Q: What does HSE06 give for an atomically thin sheet of CdPSe2S?
A: The calculated widest DOS gap near the Fermi level E_F is 2.584 eV and the calculated electronic gap between occupied and empty levels is 2.584 eV.